Calculated properties

formula  case  theory  remark  result
amorphous Ga-Zn oxide (Ga:Zn = 2:1)  Ga atom (bonded to 5 O; 3.95 Å from the defect) at an O vacancy (charge 0; the missing O was bonded to 2 Ga and 1 Zn; nearest metals Ga at 1.5 Å, Ga at 1.6 Å, Zn at 1.6 Å, Zn at 3.7 Å and Ga at 3.8 Å)  DFT (r2SCAN)  such values missed their lab check; a learned potential made the glass  quadrupole coupling C_Q of ⁷¹Ga -19.8 MHz; field-gradient asymmetry η 0.72
amorphous multicomponent oxide with In, Ga and Zn cations in a mole ratio of 1:3:2  Ga atom (bonded to 5 O at 1.84 to 2.08 Å), undefected host, quenched structure no. 6  r2SCAN with semicore states  such values missed their lab check; a learned potential made the glass  quadrupole coupling C_Q of ⁷¹Ga -21.5 MHz
amorphous In-Ga-O with In:Ga = 3:1  Ga atom (bonded to 5 O; 2.48 Å from the defect) at interstitial H (charge +1; as a hydroxyl; nearest metals Ga at 2.5 Å, In at 2.6 Å, In at 2.9 Å, In at 3.0 Å and In at 3.1 Å)  LAK on r2SCAN geometries  such values missed their lab check; a learned potential made the glass  quadrupole coupling C_Q of ⁷¹Ga 18.4 MHz
amorphous In-Ga oxide (In:Ga = 1:2)  Ga atom (bonded to 4 O; 3.83 Å from the defect) at an O vacancy (charge 0; the missing O was bonded to 1 In and 2 Ga; nearest metals Ga at 1.7 Å, In at 1.8 Å, Ga at 2.4 Å, Ga at 3.4 Å and Ga at 3.4 Å)  LAK on r2SCAN geometries  such values missed their lab check; a learned potential made the glass; it may ionize in a larger cell  quadrupole coupling C_Q of ⁷¹Ga 15.9 MHz